Simulation summary

When an O atom (bonded to 2 Ga and 1 Zn; 3.90 Å from the defect) at an O vacancy holding two H (charge +2; as one H on metal and a hydroxyl; the missing O was bonded to 2 In, 1 Ga and 1 Zn; nearest metals Zn at 2.0 Å, In at 2.2 Å, In at 2.3 Å, Ga at 2.5 Å and In at 3.4 Å) in a-InGaZnO (In:Ga:Zn = 1:2:1) is calculated with r2SCAN (remark: not checked against measurements; a learned potential made the glass; without the cell's charged background, about 0.2 eV higher per unit of positive charge; with the core hole its sign may differ), the initial-state O 1s binding-energy shift (relative to its element's mean in the defect-free film) is -0.30 eV and the initial-state O 1s binding-energy shift (relative to the same atom without the defect) is -0.14 eV.
We ran r2SCAN on (110) cleavage through a layer of substitutional Al on Ru sites in ruthenium aluminide (Pm-3m) (1.99 Al per nm² (1 per 4 primitive surface cells), neutral cell, cut between atomic planes 2.11 Å apart, Ru and Al outermost on both faces) (remark: r2SCAN probably overstates the clean faces' magnetism) and found that its traction (at a rigid opening of 2.2 Å) is 5.52 GPa.
When N_O + F near the interface of amorphous SiO2 on amorphous InGaZnO4 (6.5 Å into the a-InGaZnO4 from interface 1) is calculated with TASK (remark: one site in one model; a metastable level in HSE06; the glass itself may hold the carrier; includes a wider rearrangement of the stack; its depth differs with its charge; the same calculation in HSE06 missed its lab check), the transition level above valence band of amorphous InGaZnO4 (+1/0) is 1.89 eV.
When an In atom (bonded to 6 O at 2.13 to 2.42 Å) in a-InGaZnO (In:Ga:Zn = 2:3:1) (no defects, quench #5) is calculated with LAK on r2SCAN geometries (remark: such values missed their lab check, which had only other elements; a learned potential made the glass), the quadrupole coupling C_Q of ¹¹⁵In is -100 MHz.
We ran r2SCAN+rVV10 on Te-site N in Bi3SbTe6 (R-3m) (ordered alloy, Wyckoff 6c, site NN: 3 Bi, d_avg = 3.07 Å) and found that its distance from the N atom to its nearest neighbour, Bi (charge -1) is 2.24 Å and its displacement of the N atom from the lattice site (charge -1) is 1.01 Å.
We ran r2SCAN+rVV10 on the band of the O-H stretch of OH bonded to Si (one mode per cell) at the reacting site after the step O-HfI3* + H2S → O-HfI2(SH)* + HI (earlier: HfI4 binds at O-H and loses I as HI) on low-cristobalite SiO2(101) (single-silanol coverage: 4.9 nm⁻²) (1.6 nm² supercell) (remark: not checked against measurements; the product may have lower forms) and found that its infrared intensity (per cell, field normal to the surface) is 3.5 km/mol.
We ran HSE06 on Al on Si's site next to a vacancy of O in ZrSiO4 (I41/amd) (charge +2, spin 1/2, about C1 symmetry, nucleus: O with 1 Si at 1.62 Å and 2 Zr at 2.18 to 2.28 Å, 2.45 Å from the atom with the most spin) (remark: the sign means little, as η is near 1) and found that its quadrupole coupling eQVzz/h of ¹⁷O is -2.69 MHz and its field-gradient asymmetry η is 0.91.
When a Zn atom (bonded to 4 O; 3.48 Å from the defect) at interstitial H (charge -1; as a hydroxyl; nearest metals In at 2.7 Å, Zn at 2.7 Å, Ga at 2.8 Å, Zn at 2.8 Å and Zn at 3.3 Å) in a-InGaZnO (In:Ga:Zn = 5:1:6) is calculated with r2SCAN (remark: not checked against measurements; a learned potential made the glass; it may ionize in a larger cell; metals trap two of the electrons, and in HSE06 such forms are almost never as stable as charge +1; without the cell's charged background, about 0.2 eV higher per unit of positive charge; with the core hole its sign may differ), the initial-state Zn 1s binding-energy shift (relative to its element's mean in the defect-free film) is -0.12 eV and the initial-state Zn 1s binding-energy shift (relative to the same atom without the defect) is 0.16 eV.
We ran DD-PBE0 on HSE06 geometries on a complex of O-site N and O-site N in θ-aluminum oxide (charge +1, spin 1/2, on the O site with 3 Al at a mean 1.79 Å and the O site with 3 Al at a mean 1.79 Å, about C2h symmetry, nucleus: O with 3 Al at 1.75 to 1.89 Å, 2.98 Å from the atom with the most spin, mean of 4 alike) (remark: this charge is never the stable one) and found that its isotropic ¹⁷O hyperfine coupling a is -3.96 MHz, its axial ¹⁷O hyperfine coupling b (A∥ = a + 2b) is -1.89 MHz, its quadrupole coupling eQVzz/h of ¹⁷O is 4.34 MHz and its net spin on the atom (in its Voronoi cell) is 0.009 electrons.
When missing oxygen atom in amorphous In-Ga-Zn oxide with In, Ga and Zn in the atomic ratio 1:1:4 (simulation cell of 156 atoms, sample ID 4) is calculated with HISS + transition-state theory with r2SCAN prefactors (remark: a learned potential made the glass; not checked against measurements; corrected for the glass's own relaxation), the activation energy of the defect's diffusivity (charge +2, 100 to 400 °C) is 1.52 eV and the log10 of the diffusivity's Arrhenius prefactor in cm²/s (charge +2, 100 to 400 °C) is -1.2.
When the addition channel of the gas-phase OsO4 + HI reaction leading to OsO3(OH)I is calculated with PBE0-D3(BJ)//ωB97X-D3(BJ) (remark: not checked against measurements), the activation enthalpy at 298 K (from separated reactants, singlet path) is 69.0 kJ/mol.
We ran r2SCAN on titanium interstitial in amorphous SiO2 (charge state q = +2, lowest-energy site per supercell, averaged over supercells) (remark: this method missed its lab check; a learned potential made the glass) and found that its distance from Ti to its nearest atom is 2.11 Å.